r²SCAN on HSE06 geometries gives a vanadium substitutional in diamond (carbon) (q = 0, S = 1/2, near-D2d symmetry) a net spin on all the C atoms of 0.13 electrons and a net spin on all the V atoms of 0.87 electrons. DD-PBE0 on HSE06 geometries gives a Si_C-Cᵢ pair in 4H-carborundum (space group P6₃mc) (4H, C(k) site, q = +1, S = 1/2, approx. Cs symmetry) (remark: this charge is never the stable one) a net spin on all the C atoms of 0.74 electrons and a net spin on all the Si atoms of 0.26 electrons.